Simulation summary

| compound | space group | system | method | remark | net μ_spin per cell [μB] | largest atomic spin magnetic moment [μB] |
|---|---|---|---|---|---|---|
| orthorhombic InS | Pnnm | Pd substituting for In (Pd_In), 1 in 16 | DD-RSH-CAM | - | 1 | 0.605 |
| K2AuP | Cmcm | Se substituting for P (Se_P), 1 in 8 | DFT-r2SCAN | doubtful | 0.123 | 0.005 |
| In3PAs2 | Pm | Fe substituting for In (site 3 of 6), 16.7% Fe | PBEsol+U | doubtful: the moment doesn't fit the electron count, so bands are partly filled on this k-mesh | 3.833 | 3.625 |
| In2SeS | P63mc | Sn substituting for In (site 1 of 4), 1 in 24 | r2SCAN+rVV10 | doubtful: the moment doesn't fit the electron count, so bands are partly filled on this k-mesh | 0.875 | 0.134 |
| H4MnPO5F | P-1 | neutral H vacancy (V_H) (site 2 of 4), 24-atom cell | HLE17 | - | 9 | 4.683 |
| Na3BS3 | C2/c | P substituting for S (P_S) (site 2 of 2), 1 in 12 | HLE16 | - | 1.003 | 0.452 |
| ilmenite-type NiTiO3 | - | Si substituting for Ni (Si_Ni), 1 in 8 | DFT-PBEsol | not the ground state | 12 | 1.391 |
| Cd5ZnS3Se3 | Cm | neutral Cd vacancy (V_Cd) (site 2 of 5), 24-atom cell | r2SCAN+rVV10 | doubtful: the moment doesn't fit the electron count, so bands are partly filled on this k-mesh | 1.561 | 0.294 |